Simulation summary

Formula; Space group; Case; Method; Remark; Result
hafnium zirconate; Pc, No. 7; Y–vacancy complex (Y_Zr–V_O), ordered alloy, ground-state structure in each charge state; DFT (r2SCAN); not checked against measurements; "relaxation volume (charge +1, Fermi level at the valence band top) 4.6 Å³; relaxation volume (charge +1, Fermi level at the conduction band bottom) 6.7 Å³; slope of the formation energy with tensile biaxial strain in the (001) plane (charge +1, Fermi level at the valence band top) -43 meV/%; slope of the formation energy with tensile strain under uniaxial stress along [100] (charge +1, Fermi level at the valence band top) -28 meV/%"
CuAu-type InGaAs2; -; S–H complex (S_As–H_i), ordered alloy, ground-state structure in each charge state; DFT (r2SCAN); not checked against measurements; "relaxation volume (charge 0) 4.7 Å³; slope of the formation energy with tensile biaxial strain in the (001) plane (charge 0) -36 meV/%; slope of the formation energy with tensile strain under uniaxial stress along [100] of the tetragonal cell (charge 0, minimum over orientations) -40 meV/%; slope of the formation energy with tensile strain under uniaxial stress along [100] of the tetragonal cell (charge 0, maximum over orientations) 4 meV/%"
rock-salt magnesium monoxide; -; Ga–Li complex (Ga_Mg–Li_Mg), lowest-energy configuration for each charge state; HSEsol; "the pair may not be bound; not checked against measurements"; "relaxation volume (charge -2, Fermi level at the valence band top) 15.8 Å³; relaxation volume (charge -2, Fermi level at the conduction band bottom) -4.5 Å³; slope of the formation energy with tensile biaxial strain in the (001) plane (charge -2, Fermi level at the valence band top, minimum over orientations) -238 meV/%; slope of the formation energy with tensile biaxial strain in the (001) plane (charge -2, Fermi level at the valence band top, maximum over orientations) -236 meV/%; slope of the formation energy with tensile strain under uniaxial stress along [110] (charge -2, Fermi level at the valence band top, minimum over orientations) -118 meV/%; slope of the formation energy with tensile strain under uniaxial stress along [110] (charge -2, Fermi level at the valence band top, maximum over orientations) -102 meV/%"
HfO2; Pca21; Mg on Hf's site next to Ti on Hf's site, in its lowest form at each charge; hybrid DFT (HSE06); not checked against measurements; "relaxation volume (charge -2, Fermi level at the valence band top) -0.7 Å³; relaxation volume (charge -2, Fermi level at the conduction band bottom) -3.5 Å³; slope of the formation energy with tensile biaxial strain in the (001) plane (charge -2, Fermi level at the valence band top) 41 meV/%; slope of the formation energy with tensile strain under uniaxial stress along [100] (charge -2, Fermi level at the valence band top) 28 meV/%"